{"formula": "Ti3Al2", "sg": "R-3m", "case": "substitutional hafnium on the titanium site (HfTi) (next to 7 Al and 7 Ti), 1 out of 21", "xc": "PET-OMat-S (machine-learned potential)", "ΔE_sub [eV]": 0.21}
{"formula": "CsSrF3", "sg": "P4/mbm", "case": "neutral vacancy on the fluorine sublattice (VF) (4-fold site), supercell size: 40 atoms", "xc": "DFT-r2SCAN", "mean outward relaxation of the nearest neighbours around the defect [Å]": -0.004, "maximum host-atom displacement Δr_max [Å]": 0.181}
{"formula": "MnIr3", "sg": "P-6m2", "case": "(11-20) surface, 8.0 Å film", "xc": "DFT (LDA)", "remark": "doubtful", "mean density of states in a window of roughly ±0.2 eV centred on E_F [states/eV per atom]": 1.154, "spin polarization around the Fermi energy [%]": 11.24, "maximum local spin moment [μ_B]": 3.448}
{"formula": "Y4MnRe5Ni2Si8", "sg": "I-42m", "xc": "PBEsol+DMFT", "highest long-lived on-site d-electron moment in the paramagnetic (PM) phase [μ_B]": 2.665, "maximum instantaneous local moment of a d shell [μ_B]": 3.026}
{"formula": "Mg4GaSn", "sg": "P4/mmm", "xc": "DFT-r2SCAN", "mean atomic volume [Å³ per atom]": 24.1}
{"formula": "NbPt3Al2", "sg": "P4/mmm", "case": "(101)-oriented surface, 13.7 Å slab", "xc": "r²SCAN+SOC", "work function Φ [eV]": 4.59}
{"formula": "ordered MgHf0.5Ti1.5O5", "sg": "Cm", "case": "substitutional vanadium on the titanium site (site 3 of 3), V doping level: 11.1%", "xc": "DFT-r2SCAN", "total magnetic moment per cell [μ_B]": 1, "maximum local spin moment [μ_B]": 0.791}
{"formula": "Ca3Cu2", "sg": "P4/mbm", "case": "substitutional sodium on the calcium site (NaCa) (6-fold site), 1 out of 18", "xc": "rev-vdW-DF2", "mean density of states in a window of roughly ±0.4 eV centred on E_F [states/eV per atom]": 0.659}
{"formula": "Sr2Pd3", "sg": "C2/c", "xc": "rev-vdW-DF2", "mean density of states in a window of roughly ±0.4 eV centred on E_F [states/eV per atom]": 0.342}
{"formula": "Ba2SrMnSO5", "sg": "I4mm", "xc": "DFT-r2SCAN", "remark": "doubtful: it includes the strain energy of another functional's geometry", "ΔE_f [eV atom⁻¹]": -2.24}
{"formula": "Sc2Co2Si", "sg": "C2/c", "case": "(010)-oriented surface, 10.0 Å slab", "xc": "HSE12s", "work function Φ [eV]": 3.76}
{"formula": "AuSnInSe3", "sg": "Cmcm", "case": "(110)-oriented surface, 11.5 Å slab", "xc": "DFT (LDA)", "IP [eV]": 5.41}
{"formula": "Sn3SeTe2", "sg": "P-3m1", "case": "substitutional chlorine on the selenium site (ClSe), 1 out of 4", "xc": "DFT-HSE06", "calculated HOMO-LUMO gap [eV]": 0.000}
{"formula": "β′-MoO3", "sg": "P21/c", "case": "substitutional lutetium on the molybdenum site (LuMo) (site 1 of 2), 1 out of 8", "xc": "BEEF-vdW", "remark": "doubtful: it includes the strain energy of another functional's geometry", "ΔE_sub [eV]": 2.00}
{"formula": "C8N4H24BrCl", "sg": "P21", "xc": "DFT-PBEsol", "G_VRH [GPa]": 5.14, "VRH-averaged elastic modulus E [GPa]": 13.13, "Γ-point frequency of the computational cell's topmost phonon branch [cm⁻¹]": 3227, "E_mix (ref. C4N2H12Br and C4N2H12Cl, both P21/c) [meV/atom]": 0.276, "Poisson's ratio (Voigt–Reuss–Hill average)": 0.278, "longitudinal acoustic velocity (polycrystalline average) [km s⁻¹]": 3.396}
{"formula": "half-Heusler ScNiBi", "case": "(110)-oriented surface, 4.4 Å slab", "xc": "DFT-r2SCAN", "IP [eV]": 3.90}
{"formula": "WAlO4", "sg": "C2/m", "case": "Pb substituting for Al, 1 in 6", "xc": "DFT-PBEsol", "remark": "doubtful", "calculated largest eigenvalue gap in the neighborhood of the Fermi level [eV]": 0.486}
{"formula": "La5YIn6", "sg": "C2/m", "case": "neutral vacancy on the indium sublattice (VIn) (next to 6 In, 7 La and 1 Y), supercell size: 24 atoms", "xc": "DFT-HSE06", "mean density of states in a window of roughly ±0.4 eV centred on E_F [states/eV per atom]": 0.563}
{"formula": "CuFeBr2I2", "sg": "P1", "case": "substitutional selenium on the iodine site (SeI) (site 1 of 2), 1 out of 8", "xc": "DFT-HSE06", "lattice parameter a [Å]": 6.270, "unit-cell parameter b [Å]": 6.234, "c-axis lattice parameter [Å]": 6.935, "⟨d_NN⟩ (dopant site, 2-fold coordination) [Å]": 2.313, "volume change per atom [%]": -2.648}
{"formula": "Y4InSnC2", "sg": "P-6m2", "case": "(11-20)-oriented surface, 8.9 Å slab", "xc": "vdW-DF2", "remark": "doubtful", "mean density of states in a window of roughly ±0.2 eV centred on E_F [states/eV per atom]": 0.597}
{"formula": "Ga2SnBi2", "sg": "I4/mmm", "case": "(101)-oriented surface, 7.5 Å slab", "xc": "DFT-PBEsol", "mean NN distance [Å]": 2.818, "film thickness (nucleus to nucleus) [Å]": 6.428, "shortest nearest-neighbor distance [Å]": 2.650}
{"formula": "Y4CuIn", "sg": "P21/m", "case": "(110)-oriented surface, 8.3 Å slab", "xc": "DFT-PBEsol", "remark": "doubtful: the cells may differ in a second way, such as a distortion that only some of them made, so their differences needn't come from the stated change", "work function Φ [eV]": 3.32}
{"formula": "demicheleite-(I) (BiSI)", "case": "neutral vacancy on the bismuth sublattice (VBi), supercell size: 24 atoms", "xc": "r²SCAN+D3(BJ)", "total magnetic moment per cell [μ_B]": 0.999, "maximum local spin moment [μ_B]": 0.178}
{"formula": "Y2Pt2Ga2Sn", "sg": "P1", "xc": "PET-MAD-S 1.6 (machine-learned potential)", "mean atomic volume [Å³ per atom]": 20.1}
{"formula": "CsAlTe3", "sg": "P21/c", "case": "neutral tellurium on the aluminum site (TeAl), supercell size: 40 atoms", "xc": "DFT-PBEsol", "mean outward relaxation of the nearest neighbours around the defect [Å]": 0.158, "maximum host-atom displacement Δr_max [Å]": 1.688}
{"formula": "La2Pd3TiGe4", "sg": "C222", "case": "substitutional cadmium on the palladium site (CdPd) (5-fold site), 1 out of 9", "xc": "DFT-HSE06", "ΔE_sub [eV]": 1.74}
{"formula": "CaIr2RhAl4", "sg": "R-3m", "case": "substitutional ruthenium on the iridium site (RuIr), Ru doping level: 25%", "xc": "SOGGA11", "mean density of states in a window of roughly ±0.4 eV centred on E_F [states/eV per atom]": 0.263}
{"formula": "ordered Mg0.5Zn0.5Ag2SiS4", "sg": "Amm2", "xc": "DFT-r2SCAN", "mean atomic volume [Å³ per atom]": 21.2}
{"formula": "ordered Mg0.25Cd0.25Hg0.5Se", "sg": "I-42m", "case": "substitutional gallium on the cadmium site (GaCd), 1 out of 4", "xc": "DFT-r2SCAN", "ΔE_sub [eV]": 0.78}
{"formula": "TaSn2S2Se4", "sg": "P3m1", "case": "neutral Ta vacancy, 36-atom cell, from the pure elements", "xc": "HSE06+D3(BJ)", "remark": "doubtful: it includes the strain energy of another functional's geometry", "E_f [eV]": 3.18}
{"formula": "Li2BF5", "sg": "I41/amd", "case": "neutral vacancy on the boron sublattice (VB), supercell size: 32 atoms", "xc": "DFT (LDA)", "remark": "doubtful: the cell, or its vacuum, may be too small for this result", "total magnetic moment per cell [μ_B]": 1, "maximum local spin moment [μ_B]": 0.178}
{"formula": "BaAu2O2", "sg": "I41/amd", "case": "neutral O vacancy, 30-atom cell, from the pure elements", "xc": "DFT (LDA)", "remark": "doubtful: it includes the strain energy of another functional's geometry", "E_f [eV]": 2.74}